Simulation summary

Zn2ZrTiO6 in R3 by SevenNet-l3i5 (machine-learned potential) (remark: without LO-TO splitting) -> maximum zone-center phonon frequency (no LO-TO splitting) 638 1/cm